First-principles data

* Sc5ZrRh4 (P4/mmm), Ti substituting for Sc (site 1 of 3), 1 in 20: PET-OMat-S (machine-learned potential) substitution energy E_sub 0.62 eV
* gold thallium sulfide (AuTlS2) (P4/mbm): DFT-r2SCAN computed ε(lowest unoccupied) − ε(highest occupied) 0.117 eV
* lithium barium cadmium germanide (Li2BaCd2Ge2) (R-3m), point defect Pb_Ge, substitution level 1/8: DFT-PBEsol substitution energy E_sub 0.34 eV
* silver copper vanadium telluride (Ag2CuVTe4) (P-42m), point defect Cu_Ag^×, 32 atoms per supercell: DSH computed largest Eg near the Fermi energy 1.356 eV, computed ε(lowest unoccupied) − ε(highest occupied) 1.356 eV
* LaRhNiSnAs (P4/nmm), (100) surface, 6.4 Å film: PET-OMat-S (machine-learned potential) (remark: doubtful: the cell's symmetry or starting geometry may have kept it from a lower structure) specific surface energy 0.88 J m-2
* intermetallic TiV5W2 (I4/mmm), point defect Ta_Ti, substitution level 1/4: DFT-PBEsol substitution energy E_sub -0.04 eV
* intermetallic MgLaYAg (P4mm), point defect Pb_Mg, substitution level 1/8: DFT-PBEsol mean density of states in a window of roughly ±0.4 eV centred on EF 0.999 states/eV per atom
* ordered K0.8Na0.2At (R-3m): HSEsol computed largest Eg near the Fermi energy 3.597 eV, computed ε(lowest unoccupied) − ε(highest occupied) 3.597 eV
* Ba2HfZrSn4O14 (C2): WC (remark: doubtful: it includes the strain energy of another functional's geometry) mixing energy relative to BaZrSn2O7 and BaHfSn2O7 in the C2 structure 0.122 meV/atom
* scandium indium sulfide (ScInS2), (11-20)-cut slab, thickness t ≈ 7 Å (ordered-cell indices), O substitution at the outermost S sites: HSEsol conduction band minimum below the vacuum level 2.97 eV
* sodium silver chloride (NaAg4Cl5) (I4/mmm), (100) surface, 7.7-Å-thick slab: vdW-DF-cx valence band maximum below the vacuum level 5.44 eV
* IrAl3 (P63/mmc), Co substituting for Ir, 25% Co: DFT-r2SCAN mean density of states in a window of roughly ±0.4 eV centred on EF 0.200 states/eV per atom
* intermetallic TiRhCoIn (I-4m2), point defect Ni_Co, substitution level 1/8: DFT-r2SCAN mean density of states in a window of roughly ±0.4 eV centred on EF 0.428 states/eV per atom, spin polarization near the Fermi level 14.10 %, M_tot per cell 0.101 μ_B, maximum site-projected spin moment 1.546 μ_B
* zirconium titanium molybdenum carbide (ZrTiMo2C4) (C2/m), (010) surface, 6.2-Å-thick slab: DFT (LDA) mean density of states in a window of roughly ±0.2 eV centred on EF 0.553 states/eV per atom
* Na2SiTeO6 (R3), point defect F_O (4-fold site), substitution level 1/24: DFT-HSE06 computed largest Eg near the Fermi energy 2.058 eV, computed ε(lowest unoccupied) − ε(highest occupied) 1.679 eV, M_tot per cell 1 μ_B, maximum site-projected spin moment 0.183 μ_B
* intermetallic SrCaAg (110) surface (C2/m), 12.1-Å-thick slab: DFT (LDA) work function Φ 1.65 eV